Calculated properties

Calculations on AlCr3Y2 (R-3m) with PBEsol+SOC yield a density of states N(E) averaged over approximately EF ± 0.4 eV of 1.368 states/eV per atom.
Calculations on Ti5CN4(110) surface (I4/mmm) (8.4 Å thin film) with r²SCAN+rVV10 yield an electron work function of 3.0 eV.
With HSE, we obtain for Al2SrGe2O8(10-11) surface (P-3) (11.9 Å thin film) a VBM depth below vacuum of 7.0 eV.
With GGA-PBEsol, we obtain for AlZn2Au4Mg(10-10) surface (R-3m) (5.2 Å thin film) (remark: doubtful) a density of states N(E) averaged over approximately EF ± 0.2 eV of 0.279 states/eV per atom.
With GGA-PBEsol, we obtain for a substitutional bromine impurity at the oxygen site (BrO) (site 3 of 4) in orthorhombic lanthanum tantalate (sublattice concentration 1/16) a substitution energy E_sub of 5.2 eV.
With r²SCAN, we obtain for Co3Fe (P-3m1) a calculated VBM–CBM gap of 0.0 eV.
With GGA-PBEsol, we obtain for YLaSb (P4/nmm) a C33 of 127.9 GPa, a C44 of 23.79 GPa, a Poisson's ratio (Hill) of 0.278, a polycrystalline P-wave velocity of 4.008 km/s, a vt (polycrystal) of 2.223 km/s and an elastic-constant Debye temperature TD of 237.2 K.
With GGA-PBEsol, we obtain for a substitutional copper impurity at the magnesium site (CuMg) (site 2 of 5) in Mg15Sb (P-6m2) (sublattice concentration 1/45) a density of states N(E) averaged over approximately EF ± 0.4 eV of 0.400 states/eV per atom.
Calculations on a neutral palladium antisite on the tin site (PdSn) (6-fold site) in Sn3In3Au3Pd (P3m1) (cell size N_atoms = 30) with GGA-PBEsol (remark: doubtful) yield a density of states N(E) averaged over approximately EF ± 0.4 eV of 0.381 states/eV per atom.
With r²SCAN, we obtain for a substitutional phosphorus impurity at the oxygen site (PO) in ferroelectric lithium tantalate (R3c) (sublattice concentration 1/24) a substitution energy E_sub of 7.8 eV.
Calculations on ZnRuLa(10-10) surface (P-62m) (12.0 Å thin film) with r²SCAN+rVV10+SOC yield an electron work function of 2.9 eV.
With r²SCAN, we obtain for a neutral missing carbon atom (VC) (next to 2 Mo and 4 Ta) in Mo4Ta2C3 (C2/m) (cell size N_atoms = 27) a density of states N(E) averaged over approximately EF ± 0.4 eV of 0.499 states/eV per atom.